Simulation summary

When P at the Σ3 (112)[1-10] symmetric tilt grain boundary in fcc Rh (one solute atom per 0.71 nm²) is calculated with RPBE (remark: the same calculation in r2SCAN missed its lab check), the solute binding energy at the most stable site relative to a substitutional site in bulk Rh, negative if bound is -1.40 eV. We ran HSE06+rVV10 on r2SCAN+rVV10 geometries on one Ti atom on free-standing monolayer 1H-WSe2 with a vacancy of one W and all its six Se neighbours (remark: the same calculation in r2SCAN+rVV10 missed its lab check; may not be converged; includes a lasting relaxation of the sheet; the empty opening is metastable) and found that its ΔETS for atom permeation, referenced to the gas-phase atom is -6.33 eV and its energy at the top of the pass-through path measured from the adatom state on the pristine monolayer is -4.97 eV. We ran transition-state theory on RPBE with PBEsol's prefactor on a single Mo adatom at a close-packed step, with Ni in every second site of its edge, of Mo(110) (remark: the same calculation in r2SCAN+rVV10 missed its lab check on barriers; the adatom is metastable, as it's lower once it enters or rearranges the surface; the added element's arrangement is assumed) and found that its k_terrace per path for hopping (T = 25 °C) is 18 s⁻¹, its k_terrace per path for hopping (T = 100 °C) is 3000 s⁻¹, its k_terrace per path for hopping (T = 250 °C) is 1e+06 s⁻¹ and its k_terrace per path for hopping (T = 400 °C) is 2.7e+07 s⁻¹. When B on Si's site next to Ga on Si's site in diamond cubic Si (Fd-3m) (charge -1, spin 1/2, about C3v symmetry, nucleus: Si with 3 Si at 2.34 to 2.37 Å and 1 Ga at 2.43 Å, 3.96 Å from the atom with the most spin, mean of 3 alike) is calculated with DD-PBE0 on HSE06 geometries (remark: probably depends on the cell's size; the isotropic part lacks core polarization), the isotropic HFCC of ²⁹Si is -1.85 MHz and the b(²⁹Si) (A∥ = a + 2b) is -2.47 MHz. We ran LAK on AuCu3-type ScPd3 (remark: not checked against measurements) and found that its ρ₀λ product (constant mean free path approximation) is 13.6 ×10⁻¹⁶ Ω m². When polar orthorhombic (Pca21) HfO2 with Ce on 9.38% of the cation sites (stress-free, one quasi-random Hf29Ce3O64 cell) is calculated with PBEsol (remark: not checked against measurements), the K_VRH is 216 GPa and the polycrystalline shear modulus in the Hill approximation is 105 GPa. When a Si atom (bonded to 2 O at 1.63 to 1.65 Å and 2 Si at 2.33 to 2.44 Å; 0.4 Å into the Si from the Si/SiO2 interface at the channel's lower face) in a stack of HfO2/SiO2 (La-doped) on Si(001) is calculated with PBEsol ΔSCF on HSE06 geometries (remark: atoms' shifts narrowly missed their lab check; one small model of the interface; the frozen core made Si's shifts 12% too large in test molecules), the ΔEB(Si 2p) referenced to the average line position inside the silicon is 1.64 eV, the initial-state Si 2p CLS (vs. Si interior average) is 1.02 eV and the core-hole screening contribution to the Si 2p shift with respect to the average line inside the elemental silicon is 0.62 eV. We ran r2SCAN ΔSCF on an O atom (neighbours Zn at 2.02 Å (which has 3 O), Zn at 2.03 Å (4 O), In at 2.16 Å (6 O), In at 2.17 Å (6 O); 2.52 Å from the defect) at an O vacancy (charge 0; the missing O was bonded to 1 Ga and 2 Zn; nearest metals Ga at 1.5 Å, Zn at 1.5 Å, Zn at 2.2 Å, Ga at 3.2 Å and Ga at 3.6 Å) in InGaZnO4 in the amorphous phase (remark: not checked against measurements; a learned potential made the glass) and found that its XPS chemical shift ΔEb of the O 1s level relative to its mean in the defect-free film is -0.47 eV.